## orthorhombic CoPdNiSi6(100) in #44, 7.7 Å slab
MACE-MPA-0 (machine-learned potential) results
surface energy: 1.19 J/m2